Relaxed structures from a DFT study of Ti on Hf's site next to interstitial N in HfO2 (P21/c)

They can include metastable forms, forms that only their symmetry keeps from distorting, and reference structures, such as a clean host or a free molecule. Many lattices were held, and may come from another functional. Learned potentials proposed many of the starting structures, and made any amorphous part.

A supercell with the defect (31 Hf, 1 N, 64 O and 1 Ti atoms, charge +2, net moment 1 μB), relaxed in r2SCAN:
97
Lattice="1.7293 0 -10.4475 9.3624 0 5.2101 -5.1136 -10.3633 0.0068" pbc="T T T"
O -1.339 -8.607 -9.615
Hf 0.406 -2.376 -9.35
Hf -2.494 -10.142 -8.899
O 4.329 -0.856 -8.659
O -0.77 -6.004 -8.642
O 1.025 -8.995 -7.948
O 1.068 -3.854 -7.948
O 1.546 -6.513 -7.738
O 1.54 -1.332 -7.721
O 3.381 -4.328 -7.051
O -1.774 -9.503 -7.005
Hf -0.029 -5.395 -6.761
Hf 5.092 -5.392 -6.743
Hf 5.067 -0.2 -6.725
Hf 2.239 -2.822 -6.356
Hf 7.346 -2.79 -6.362
Hf 2.213 -7.98 -6.321
O -1.189 -6.914 -6.053
O 3.924 -6.902 -6.027
O 3.916 -1.731 -6.05
O 5.741 -3.913 -5.35
O 0.63 -9.076 -5.336
O 5.727 -9.114 -5.323
O 0.595 -3.855 -5.313
O 1.127 -6.392 -5.138
O 6.232 -6.43 -5.115
O 1.17 -1.293 -5.087
O 6.217 -1.244 -5.116
O 2.956 -8.657 -4.442
O -2.185 -8.59 -4.381
O 2.939 -3.471 -4.444
O 8.045 -3.437 -4.424
Ti -0.12 -2.396 -4.254
Hf -0.44 -7.539 -4.156
Hf 4.666 -2.38 -4.16
Hf 4.663 -7.547 -4.126
Hf -3.332 -10.116 -3.68
Hf 1.763 -10.14 -3.711
Hf 1.785 -4.971 -3.687
Hf 6.863 -4.938 -3.713
O -1.604 -5.962 -3.486
O 3.492 -6.052 -3.4
O 3.49 -0.857 -3.434
O 8.569 -0.905 -3.377
O 0.223 -3.776 -2.785
O 0.188 -9.028 -2.725
O 5.284 -9.022 -2.714
O 5.304 -3.83 -2.721
O 0.605 -1.318 -2.586
O 0.673 -6.513 -2.52
O 5.803 -6.5 -2.492
O 5.804 -1.335 -2.501
O -2.645 -9.525 -1.779
O 2.497 -9.51 -1.811
O 2.507 -4.323 -1.792
O 7.617 -4.274 -1.742
Hf -0.895 -5.396 -1.533
Hf 4.236 -5.401 -1.513
Hf 4.212 -0.215 -1.541
Hf 9.328 -0.213 -1.54
Hf 1.312 -7.997 -1.106
Hf 6.436 -7.984 -1.092
Hf 1.322 -2.802 -1.11
Hf 6.439 -2.743 -1.133
O -2.041 -6.943 -0.841
O 3.036 -6.924 -0.815
O 3.063 -1.746 -0.831
O 8.232 -1.751 -0.665
O -0.281 -9.1 -0.103
O 4.884 -9.148 -0.101
O -0.246 -3.921 -0.145
O 5.027 -3.929 -0.085
O 5.326 -6.473 0.116
O 0.249 -6.445 0.097
O 0.267 -1.251 0.093
O 5.364 -1.25 0.106
O 2.082 -8.754 0.771
O 2.072 -3.467 0.785
Hf 3.751 -7.598 1.07
Hf -1.346 -7.52 1.084
O 7.256 -3.28 1.073
Hf 3.764 -2.367 1.088
Hf 0.751 -10.09 1.512
Hf 0.899 -4.982 1.503
Hf 5.938 -5.09 1.576
O 2.614 -6.078 1.798
O 7.568 -1.221 1.811
N 6.921 -2.408 2.058
O 4.405 -9.052 2.503
O 4.431 -3.844 2.479
O 4.924 -6.54 2.706
O 4.849 -1.266 2.734
O 1.66 -9.506 3.342
O 6.672 -4.462 3.495
Hf 8.503 -0.184 3.747
Hf 5.577 -7.988 4.151
O 7.286 -1.651 4.461

A supercell with the defect (31 Hf, 1 N, 64 O and 1 Ti atoms, charge +2, net moment 1 μB), relaxed in HSE06:
97
Lattice="1.7293 0 -10.4475 9.3624 0 5.2101 -5.1136 -10.3633 0.0068" pbc="T T T"
O -1.329 -8.623 -9.631
Hf 0.4 -2.375 -9.353
Hf -2.49 -10.142 -8.897
O -0.779 -6.018 -8.627
O 4.316 -0.876 -8.641
O 1.037 -8.995 -7.958
O 1.081 -3.856 -7.959
O 1.536 -6.511 -7.732
O 1.529 -1.33 -7.714
O 3.393 -4.31 -7.072
O -1.762 -9.486 -7.023
Hf -0.032 -5.396 -6.763
Hf 5.087 -5.391 -6.741
Hf 5.063 -0.202 -6.725
Hf 2.245 -2.823 -6.36
Hf 7.353 -2.792 -6.369
Hf 2.22 -7.981 -6.322
O -1.199 -6.897 -6.036
O 3.913 -6.886 -6.009
O 3.903 -1.714 -6.032
O 5.751 -3.912 -5.358
O 0.642 -9.073 -5.346
O 5.738 -9.114 -5.331
O 0.6 -3.845 -5.321
O 1.116 -6.391 -5.132
O 6.222 -6.432 -5.106
O 1.164 -1.299 -5.076
O 6.204 -1.243 -5.108
O 2.967 -8.674 -4.46
O 2.952 -3.492 -4.466
O -2.172 -8.608 -4.399
O 8.054 -3.449 -4.441
Ti -0.114 -2.395 -4.262
Hf -0.442 -7.538 -4.158
Hf 4.662 -2.381 -4.162
Hf 4.658 -7.547 -4.125
Hf -3.328 -10.115 -3.677
Hf 1.768 -10.139 -3.714
Hf 1.792 -4.971 -3.687
Hf 6.868 -4.936 -3.714
O -1.614 -5.98 -3.468
O 3.482 -6.07 -3.381
O 3.481 -0.874 -3.416
O 8.559 -0.92 -3.363
O 0.243 -3.769 -2.8
O 0.201 -9.029 -2.733
O 5.294 -9.025 -2.72
O 5.316 -3.831 -2.729
O 0.593 -1.313 -2.584
O 0.664 -6.51 -2.514
O 5.793 -6.499 -2.484
O 5.796 -1.335 -2.492
O -2.632 -9.506 -1.796
O 2.508 -9.496 -1.828
O 2.521 -4.307 -1.81
O 7.626 -4.259 -1.758
Hf -0.902 -5.402 -1.531
Hf 4.234 -5.404 -1.513
Hf 4.208 -0.216 -1.542
Hf 9.323 -0.214 -1.542
Hf 1.316 -7.997 -1.107
Hf 6.441 -7.987 -1.09
Hf 1.327 -2.804 -1.113
Hf 6.442 -2.743 -1.135
O -2.049 -6.931 -0.823
O 3.025 -6.91 -0.797
O 3.052 -1.728 -0.814
O 8.231 -1.746 -0.65
O -0.234 -3.921 -0.157
O 4.894 -9.151 -0.106
O -0.269 -9.1 -0.11
O 5.044 -3.933 -0.093
O 5.314 -6.478 0.126
O 0.239 -6.447 0.104
O 0.255 -1.252 0.098
O 5.353 -1.251 0.111
O 2.089 -8.764 0.755
O 2.085 -3.485 0.763
Hf 3.744 -7.599 1.072
Hf -1.349 -7.52 1.086
O 7.257 -3.277 1.092
Hf 3.759 -2.365 1.089
Hf 0.755 -10.088 1.509
Hf 0.905 -4.982 1.501
Hf 5.937 -5.095 1.583
O 2.604 -6.095 1.816
O 7.557 -1.243 1.819
N 6.911 -2.407 2.051
O 4.417 -9.05 2.5
O 4.436 -3.846 2.472
O 4.916 -6.534 2.714
O 4.839 -1.263 2.738
O 1.67 -9.497 3.324
O 6.675 -4.46 3.487
Hf 8.502 -0.184 3.749
Hf 5.581 -7.988 4.154
O 7.279 -1.641 4.469

A supercell with the defect (31 Hf, 1 N, 64 O and 1 Ti atoms, charge +2, net moment 1 μB), relaxed in PBEsol:
97
Lattice="1.7293 0 -10.4475 9.3624 0 5.2101 -5.1136 -10.3633 0.0068" pbc="T T T"
O -1.336 -8.608 -9.616
Hf 0.409 -2.37 -9.349
Hf -2.495 -10.137 -8.897
O 4.329 -0.857 -8.656
O -0.772 -6.004 -8.641
O 1.025 -8.993 -7.947
O 1.069 -3.853 -7.947
O 1.546 -6.513 -7.74
O 1.539 -1.333 -7.72
O 3.383 -4.327 -7.052
O -1.77 -9.502 -7.007
Hf -0.027 -5.4 -6.761
Hf 5.095 -5.394 -6.742
Hf 5.07 -0.205 -6.725
Hf 2.235 -2.827 -6.354
Hf 7.355 -2.794 -6.371
Hf 2.213 -7.984 -6.322
O -1.193 -6.912 -6.051
O 3.922 -6.9 -6.025
O 3.912 -1.729 -6.048
O 5.744 -3.911 -5.353
O 0.632 -9.076 -5.336
O 5.729 -9.113 -5.319
O 0.594 -3.857 -5.31
O 1.126 -6.392 -5.14
O 6.233 -6.428 -5.116
O 1.168 -1.291 -5.087
O 6.218 -1.242 -5.121
O 2.96 -8.658 -4.443
O -2.182 -8.591 -4.383
O 2.942 -3.471 -4.446
O 8.051 -3.437 -4.431
Hf -0.437 -7.536 -4.157
Ti -0.121 -2.394 -4.249
Hf 4.67 -2.376 -4.163
Hf 4.666 -7.541 -4.125
Hf -3.333 -10.113 -3.68
Hf 1.763 -10.135 -3.713
Hf 1.782 -4.966 -3.689
Hf 6.863 -4.931 -3.716
O -1.604 -5.962 -3.485
O 3.489 -6.052 -3.398
O 3.487 -0.859 -3.433
O 8.565 -0.908 -3.372
O 0.222 -3.777 -2.782
O 0.19 -9.029 -2.726
O 5.284 -9.022 -2.71
O 5.304 -3.83 -2.722
O 0.598 -1.32 -2.587
O 0.673 -6.515 -2.523
O 5.803 -6.5 -2.495
O 5.802 -1.337 -2.508
O -2.642 -9.526 -1.78
O 2.498 -9.514 -1.81
O 2.508 -4.323 -1.794
O 7.621 -4.27 -1.75
Hf -0.891 -5.402 -1.532
Hf 4.238 -5.406 -1.514
Hf 4.215 -0.22 -1.542
Hf 9.329 -0.221 -1.535
Hf 1.31 -8.003 -1.107
Hf 6.433 -7.989 -1.092
Hf 1.32 -2.806 -1.11
Hf 6.435 -2.747 -1.138
O -2.042 -6.944 -0.84
O 3.033 -6.924 -0.814
O 3.062 -1.746 -0.83
O 8.228 -1.757 -0.655
O -0.281 -9.1 -0.104
O 4.883 -9.149 -0.098
O -0.244 -3.921 -0.143
O 5.032 -3.931 -0.087
O 5.325 -6.475 0.114
O 0.249 -6.444 0.095
O 0.268 -1.25 0.094
O 5.366 -1.249 0.101
O 2.083 -8.752 0.77
O 2.075 -3.466 0.782
Hf 3.751 -7.593 1.071
Hf -1.343 -7.515 1.085
O 7.247 -3.277 1.088
Hf 3.768 -2.363 1.087
Hf 0.748 -10.086 1.51
Hf 0.897 -4.976 1.502
Hf 5.936 -5.091 1.577
O 2.613 -6.075 1.8
O 7.56 -1.222 1.819
N 6.928 -2.411 2.078
O 4.408 -9.049 2.506
O 4.433 -3.843 2.477
O 4.922 -6.542 2.704
O 4.852 -1.267 2.727
O 1.662 -9.504 3.34
O 6.672 -4.471 3.495
Hf 8.506 -0.184 3.748
Hf 5.576 -7.992 4.152
O 7.286 -1.644 4.466

A supercell with the defect (31 Hf, 1 N, 64 O and 1 Ti atoms, charge +2, net moment 1 μB), relaxed in RPBE:
97
Lattice="1.7293 0 -10.4475 9.3624 0 5.2101 -5.1136 -10.3633 0.0068" pbc="T T T"
O -1.362 -8.571 -9.582
Hf 0.411 -2.374 -9.347
Hf -2.496 -10.14 -8.898
O -0.751 -5.974 -8.673
O 4.356 -0.814 -8.698
O 1.008 -8.991 -7.938
O 1.054 -3.852 -7.938
O 1.561 -6.518 -7.749
O 1.555 -1.337 -7.729
O -1.801 -9.541 -6.968
O 3.357 -4.366 -7.015
Hf -0.026 -5.396 -6.763
Hf 5.098 -5.393 -6.746
Hf 5.068 -0.198 -6.725
Hf 2.236 -2.824 -6.355
Hf 7.343 -2.789 -6.357
Hf 2.21 -7.979 -6.319
O -1.17 -6.946 -6.085
O 3.946 -6.934 -6.059
O 3.94 -1.767 -6.086
O 0.615 -9.08 -5.327
O 5.713 -9.116 -5.312
O 0.584 -3.865 -5.307
O 5.727 -3.916 -5.342
O 1.142 -6.39 -5.147
O 6.248 -6.425 -5.126
O 1.181 -1.285 -5.098
O 6.231 -1.241 -5.126
O 2.937 -8.626 -4.41
O 2.915 -3.432 -4.407
O 8.026 -3.409 -4.394
O -2.211 -8.549 -4.342
Ti -0.115 -2.396 -4.252
Hf -0.439 -7.538 -4.155
Hf 4.669 -2.379 -4.16
Hf 4.667 -7.544 -4.127
Hf -3.334 -10.115 -3.679
Hf 1.76 -10.138 -3.71
Hf 1.78 -4.971 -3.687
Hf 6.859 -4.938 -3.713
O -1.581 -5.923 -3.52
O 3.513 -0.82 -3.47
O 3.514 -6.015 -3.433
O 8.584 -0.88 -3.397
O 0.206 -3.775 -2.774
O 0.171 -9.024 -2.717
O 5.268 -9.016 -2.704
O 5.287 -3.827 -2.712
O 0.618 -1.323 -2.594
O 0.686 -6.517 -2.531
O 5.819 -6.501 -2.501
O 5.816 -1.338 -2.515
O 2.474 -9.542 -1.78
O 2.479 -4.36 -1.755
O -2.672 -9.567 -1.741
O 7.601 -4.301 -1.718
Hf -0.889 -5.391 -1.538
Hf 4.238 -5.397 -1.513
Hf 4.216 -0.215 -1.541
Hf 9.33 -0.214 -1.537
Hf 1.308 -7.998 -1.106
Hf 6.431 -7.983 -1.092
Hf 1.318 -2.799 -1.11
Hf 6.437 -2.744 -1.137
O -2.019 -6.975 -0.879
O 3.091 -1.787 -0.87
O 3.057 -6.956 -0.85
O 8.241 -1.769 -0.681
O -0.298 -9.102 -0.096
O 4.87 -9.149 -0.092
O -0.262 -3.921 -0.136
O 5.013 -3.925 -0.076
O 5.339 -6.465 0.105
O 0.264 -6.44 0.086
O 0.284 -1.247 0.086
O 5.38 -1.245 0.096
O 2.07 -8.737 0.796
O 2.048 -3.43 0.82
Hf 3.755 -7.598 1.067
Hf -1.344 -7.519 1.081
O 7.259 -3.285 1.073
Hf 3.77 -2.368 1.086
Hf 0.744 -10.091 1.516
Hf 0.895 -4.981 1.502
Hf 5.94 -5.089 1.573
O 2.635 -6.045 1.763
O 7.578 -1.21 1.798
N 6.938 -2.411 2.068
O 4.388 -9.051 2.509
O 4.419 -3.842 2.486
O 4.936 -6.551 2.695
O 4.856 -1.273 2.728
O 1.643 -9.526 3.366
O 6.655 -4.485 3.524
Hf 8.505 -0.184 3.747
Hf 5.575 -7.989 4.151
O 7.293 -1.659 4.457
